B3LYP run on InAlSb2 (P-4m2) finished: theoretical smallest direct gap = 1.635 eV
HSE06@PBE run on Y3C2I (P-3m1) (remark: doubtful: the step to a band edge, which was taken from another method's bands, may not hold here) finished: theoretical smallest direct gap = 1.101 eV
PBE+D4 run on ordered In0.25Al0.75P0.25As0.75 (Pm, no. 6), uniaxial [001] strain of -2.4%, laterally clamped finished: theoretical smallest direct gap = 1.307 eV
DFT (PBEsol) run on GaInO6Zn3 (R3m, no. 160), under 12 GPa finished: theoretical smallest direct gap = 1.159 eV